Simulation summary

- BeZnTeSe (No. 26): r2SCAN polycrystalline transverse sound velocity 2.635 km/s, Debye temperature ΘD from the average sound velocity 308.8 K
- ScRhCu2 (No. 123), Mn_{Rh}, site fraction 1/8: PBEsol DOS within ~0.4 eV of EF 0.295 states/eV per atom, degree of spin polarisation around EF -29.90 %, cell spin magnetic moment 1.787 μB, highest spin moment of any atom 2.356 μB
- MgSnFeF6(100) slab (No. 5), 5.3 Å thick film: r2SCAN E_vac − E_CBM 2.92 eV
- V5CuSi2 (No. 115): PBEsol (remark: doubtful: the average over energy may be far from the value at the Fermi level itself, and can even change the other way) DOS within ~0.4 eV of EF 0.831 states/eV per atom
- Ti2V10Cr3Mo (No. 47): HISS volume per atom 13.1 A^3/atom
- Ca4Ag2AuBi (No. 166): PET-OMat-S (machine-learned potential) C44 19.05 GPa, highest Γ-point phonon frequency of the simulation cell 182.0 cm^-1, Poisson's ratio νH in the Hill approximation 0.288, polycrystalline longitudinal sound velocity 3.175 km/s, polycrystalline transverse sound velocity 1.733 km/s, Debye temperature ΘD from the average sound velocity 192.5 K
- HfZrCSb (No. 164): MACE-MPA-0 (machine-learned potential) G_VRH 79.34 GPa, Hill-averaged Young's modulus 205.3 GPa, C11 256.1 GPa, C12 114.5 GPa, C13 123.4 GPa, C33 257.6 GPa
- Fe15Ni (Pm-3m), neutral Fe vacancy (site 1 of 4), 32-atom cell: r²SCAN+rVV10 (remark: doubtful) cell spin magnetic moment 79.49 μB
- HgCoC4N4Se4 (No. 1), S_{N}, site fraction 1/8: r²SCAN+rVV10 computed largest spacing between adjacent energy levels near the Fermi level 0.824 eV, computed energy separation between the highest filled and lowest empty states 0.824 eV
- WFePd6 (No. 123), neutral Pd_{Fe}, 32 atoms per supercell: vdW-DF2 DOS within ~0.4 eV of EF 0.839 states/eV per atom, degree of spin polarisation around EF -33.10 %, cell spin magnetic moment 12.03 μB, highest spin moment of any atom 3.154 μB
- Y2ZrPd9 (No. 123), neutral H_{i}, 24 atoms per supercell: r2SCAN maximum displacement of a host atom from its unrelaxed position 0.042 Å
- Ta2Al3, film with its surfaces parallel to the (100) planes, slab thickness of about 9 Å: r2SCAN DOS within ~0.2 eV of EF 0.358 states/eV per atom
- Pd7GaAs2Te2 (No. 139), Se_{Te}, site fraction 1/4: r2SCAN substitutional energy 0.19 eV
- MgHf4InN2 (No. 187): PET-OMat-S (machine-learned potential) formation energy from the elements -0.97 eV per atom
- Mg2Hg4MnZnTe8 (No. 121): BEEF-vdW (remark: doubtful: it includes the strain energy of another functional's geometry) ΔE_mix vs. P-4m2 MgHg2ZnTe4 and P-4m2 MgHg2MnTe4 -2.084 meV/atom
- ordered Hf3.5Ti0.5C3N (No. 8), neutral V_{N} (site 1 of 2), 32 atoms per supercell: HSE06 DOS within ~0.4 eV of EF 0.146 states/eV per atom